DFT results

[r²SCAN] Ti2Pt2Zn (No. 127): EFG tensor eigenvalue Vzz for Pt = 18.8 ×10²¹ V/m², electric field gradient asymmetry η at the platinum nucleus = 0.46
[r2SCAN+rVV10] Rb2Cu3Br8 (No. 2): electron effective mass m* = 7.20 m_0
[HSE06+SOC] CdC2H3PO3·H2O (No. 31), conduction-band electrons: maximum S²σ/τ at 300 K for abs(S) ≥ 100 μV/K = 6.9 ×10¹⁰ W/(m K² s)
[HSE] Ca6ON2F3 (No. 12): calculated smallest valence-to-conduction band separation at the same k-point = 1.56 eV
[r²SCAN] MgSe2O7 (No. 2), at 300 kelvin: a-axis phonon thermal conductivity κph = 2.9 W/mK, LTC along the b-axis = 2.5 W/mK, κL,c = 1.7 W/mK
[r2SCAN+SOC] V2CrPd8 (No. 12): anisotropy constant K = 0.67 MJ/m³, anisotropy energy E_ani = 0.23 meV per magnetic atom
[r2SCAN+SOC] FeCo2 (No. 123): anisotropy constant K = -0.53 MJ/m³, anisotropy energy E_ani = -0.037 meV per magnetic atom
[r²SCAN] V5RhIr4 (P4/mmm): logarithmic volume derivative of the magnetic moment = 5.84, inverse volume compressibility = 267 GPa
[r2SCAN+SOC] strontium orthostannate (No. 138), holes (remark: The holes are so heavy that they may hop rather than move in bands, which the calculation assumes): thermoelectric power (TEP) at 300 K with doping of 1e+18 per cubic centimetre = 729 μV K⁻¹, thermoelectric power (TEP) at 300 K with doping of 1e+19 per cubic centimetre = 531 μV K⁻¹, thermoelectric power (TEP) at 300 K with doping of 1e+20 per cubic centimetre = 338 μV K⁻¹, thermoelectric power (TEP) at 300 K with doping of 1e+21 per cubic centimetre = 166 μV K⁻¹
[DD-RSH-CAM] BaGaSnH (No. 156), Sn_Ga: E(+/-) - E_VBM = 0.66 eV, E_CBM - E(+/-) = 0.16 eV
[r2SCAN+SOC] LiPbCrO4 (Imma): Cr orbital magnetic moment (spin quantization axis along b) = -0.028 Bohr magnetons
[r2SCAN+SOC] Fe2Pd9Sb (No. 123): m_orb(Fe) for M ∥ c = 0.064 Bohr magnetons, m_orb(Fe) for M ∥ [110] = 0.064 Bohr magnetons
[r2SCAN+rVV10 with HSE06 band edges] Sr3Al2As4 (No. 15), As_i: E(0/-) - E_VBM = 0.74 eV, E_CBM - E(0/-) = 1.03 eV
[r2SCAN+SOC] Fe2Ni9Zn (No. 123): anisotropy constant K = -0.27 MJ/m³
[r²SCAN] Ba2Sr3Zn4 (P21/c): current spin polarization = -8 %
[r2SCAN+U] BaLa3Ti4O12 (No. 1): distance to the convex hull = 6 meV atom⁻¹, volumetric mass density = 6.15 g/cm3
[r2SCAN with HSE06 band edges] o-zirconium(IV) nitride, O_N, 4c site at fractional coordinates (0.01, 0.25, 0.77), chemical potentials from the compound's predicted decomposition products (remark: further charges may be stable): charge-state 0 formation energy (EF at the VB maximum) = 0.54 eV
[r²SCAN] Ba4In3Ga (No. 25): EFG tensor eigenvalue Vzz for Ga = 5.37 ×10²¹ V/m², electric field gradient asymmetry η at the gallium nucleus = 0.55, magnitude of e²qQ/h at the Ga site = 22.2 MHz, highest-frequency Ga NQR line = 11.6 MHz
[r2SCAN+rVV10] Ru (0001)/Sr-terminated SrMoO3 (001) interface: interfacial spacing d = 3.06 Å
[r²SCAN] TaPt6In (P4/mmm): EFG tensor eigenvalue Vzz for Ta = -1.90 ×10²¹ V/m², magnitude of e²qQ/h at the Ta site = 146 MHz, highest-frequency Ta NQR line = 31.2 MHz
[r2SCAN+SOC] TiV2Ga (No. 131): anisotropy constant K = -0.011 MJ/m³, anisotropy energy E_ani = -0.0020 meV per magnetic atom
[r2SCAN+SOC] zinc(II) sulfide (No. 156), conduction-band electrons: thermoelectric power (TEP) at 600 K with doping of 1e+18 per cubic centimetre = -374 μV K⁻¹, thermoelectric power (TEP) at 600 K with doping of 1e+20 per cubic centimetre = -60 μV K⁻¹
[r²SCAN] Na2BSO4F3 (P-1), at 300 K: upper cut-off frequency enclosing 90% of the integrated spectral thermal conductivity κ(ω) = 153 cm-1
[r²SCAN] CeCoFe2O6 (No. 34): spin-wave exchange stiffness D = 647 meV Å², exchange stiffness parameter = 6.5 pJ/m